{"formula": "Sr2ScF7", "sg": "P21/c", "xc": "hybrid DFT (HSE06)", "calculated band gap [eV]": 9.01}
{"formula": "FrHg2F7", "sg": "Cmmm", "xc": "hybrid DFT (HSE06)", "calculated band gap [eV]": 0.00}
{"formula": "MnRh6Ir", "sg": "P4/mmm", "xc": "hybrid DFT (HSE06)", "calculated band gap [eV]": 0.00}
{"formula": "AcMgReO6", "sg": "P312", "xc": "hybrid DFT (HSE06)", "calculated band gap [eV]": 3.37}
{"formula": "Ca6HfO8", "sg": "Fm-3m", "xc": "GW (G0W0@r2SCAN)", "calculated band gap [eV]": 6.99}
{"formula": "Ru3Al2Si3", "sg": "P-1", "xc": "hybrid DFT (HSE06)", "calculated band gap [eV]": 0.60}
{"formula": "HoNiAl2", "sg": "Cmcm", "xc": "DFT (r2SCAN)", "remark": "4f levels left out", "calculated band gap [eV]": 0.00}
{"formula": "RbPb2VCl8", "sg": "P2/m", "xc": "hybrid DFT (HSE06)", "calculated band gap [eV]": 2.86}